First-principles data

At the r²SCAN level, t-PtBi2 shows a density of states within about 0.2 eV of the Fermi energy of 0.376 states/eV per atom.
According to GGA-PBE, ZrTiVSi3 [No. 38] (+0.75% [001]/[010] shear strain) has a density of states within about 0.2 eV of the Fermi energy of 0.475 states/eV per atom.
According to vdW-DF, Li2RhAl [F-43m] has a density of states within about 0.2 eV of the Fermi energy of 0.348 states/eV per atom and a Fermi velocity averaged over the Fermi surface of 7.530 10⁵ m/s.
According to GGA-PBEsol, NbCrP8 [C2] has a density of states within about 0.2 eV of the Fermi energy of 0.274 states/eV per atom.
According to revPBE, FeB-type TiSi [No. 62] (+2.25% isotropic strain within the (001) plane) has a density of states within about 0.2 eV of the Fermi energy of 0.319 states/eV per atom.
At the rev-vdW-DF2 level, BaZrTe6 [No. 38] (remark: doubtful) shows a density of states within about 0.2 eV of the Fermi energy of 0.350 states/eV per atom.
At the GGA-PBEsol level, Ni3Cu3Sn2 [Pmm2] (-1% biaxial strain in the (001) plane) shows a density of states within about 0.2 eV of the Fermi energy of 0.547 states/eV per atom, a ΔE vs. the undeformed cell of 1.683 meV per atom and an avg. in-plane stress (+ = tension) of -2.019 GPa.
At the GGA-PBE level, RuNi6Al [No. 123] (-0.8% axial strain in the [110] direction) shows a density of states within about 0.2 eV of the Fermi energy of 1.085 states/eV per atom, a degree of spin polarisation around E_F of -19.23 %, a largest atomic spin magnetic moment of 1.289 Bohr magnetons, a ΔE vs. the undeformed cell of 0.338 meV per atom and an applied uniaxial stress (σ > 0 for tension) of -1.030 GPa.
According to GGA-PBE, ordered Hf0.25Ti0.75Si0.75Ge0.25 [No. 6] (+2% axial strain in the [001] direction) has a density of states within about 0.2 eV of the Fermi energy of 0.331 states/eV per atom, a ΔE vs. the undeformed cell of 2.945 meV per atom and an applied uniaxial stress (σ > 0 for tension) of 2.955 GPa.
At the DFT-LDA level, TiReGe [No. 189] (+2% axial strain along [11-20] at fixed cross-section) shows a density of states within about 0.2 eV of the Fermi energy of 0.245 states/eV per atom.
According to DFT-LDA, AgAuCuIn [No. 156] has a density of states within about 0.2 eV of the Fermi energy of 0.235 states/eV per atom.
According to r²SCAN, LiAgCl3 [No. 161] has a density of states within about 0.2 eV of the Fermi energy of 0.522 states/eV per atom.